Simulation summary

At the MACE-MPA-0 (machine-learned potential) level, Hf2TaNiSi4 (No. 6) shows a Voigt–Reuss–Hill shear modulus of 60.20 GPa, an E_Hill of 160.9 GPa, a Poisson's ratio (Hill) of 0.336, a polycrystalline longitudinal elastic wave velocity v_l of 5.052 km/s, a transverse wave speed c_T in a polycrystalline solid of 2.508 km/s and a Debye temperature (elastic) of 337.0 K.
According to PBE, LaYS3 (No. 156) has a Voigt–Reuss–Hill shear modulus of 13.08 GPa, an E_Hill of 36.65 GPa, a c11 of 93.00 GPa, a c12 of 65.00 GPa and a c13 of 48.91 GPa.
According to SevenNet-0+D3(BJ) (machine-learned potential), La2LuTaO7 (No. 65) has a Voigt–Reuss–Hill shear modulus of 68.01 GPa, an E_Hill of 175.4 GPa, a Poisson's ratio (Hill) of 0.289, a polycrystalline longitudinal elastic wave velocity v_l of 5.422 km/s, a transverse wave speed c_T in a polycrystalline solid of 2.952 km/s and a Debye temperature (elastic) of 402.7 K.
According to PET-MAD-S 1.6 (machine-learned potential), InAlPAs (No. 25) (lattice fixed to that of InAlPSb) has a Voigt–Reuss–Hill shear modulus of 33.53 GPa, an E_Hill of 79.53 GPa, a Poisson's ratio (Hill) of 0.186, a polycrystalline longitudinal elastic wave velocity v_l of 4.798 km/s, a transverse wave speed c_T in a polycrystalline solid of 2.980 km/s and a Debye temperature (elastic) of 325.1 K.